At the SevenNet-0 (machine-learned potential) level, monoclinic Au2In5 (C2/m, #12) shows a formation energy of -0.09 eV/atom.
At the r²SCAN level, rhombohedral Mg2LuAu2Ga2 (R-3m, #166) shows a formation energy of -0.58 eV/atom.